1. hexagonal Ni₂In: DFT-LDA (remark: doubtful) DOS within ~0.2 eV of EF 0.605 states/eV per atom
2. Zr2HfC3 in P-3m1: r2SCAN+rVV10 DOS within ~0.2 eV of EF 0.127 states/eV per atom
3. TaNbS₂Te₂, 2D sheet: GGA-PBEsol DOS within ~0.2 eV of EF 0.839 states/eV per atom
4. HfSiTe, 2D sheet, strained +1% along both in-plane axes: optB88-vdW (remark: doubtful) DOS within ~0.2 eV of EF 0.291 states/eV per atom